4H-CSi [P63mc, #186], Gd(C) defect, 4H crystal, defect of charge +2 and spin 2S = 1, Gd sitting off the k-type C lattice site
functional: r²SCAN
shortest Gd–Si distance among the neighbors of Gd and of its initial site: 2.37 angstrom
Gd–Si stretching force constant for the nearest Si among the neighbors of Gd and of its initial site: 15.7 eV/Å²
d(Gd–Si) for the 2nd closest Si neighboring Gd or its starting site: 2.38 angstrom
k_stretch(Gd–Si) for the 2nd nearest Si neighbouring Gd or its starting site: 18.2 eV/Å²
interatomic distance from Gd to each of its 2 nearest C among the neighbours of Gd and of its original site: 2.48 angstrom
longitudinal force constant between Gd and each of the 2 nearest C atoms neighboring it or its starting site: 5.6 eV/Å²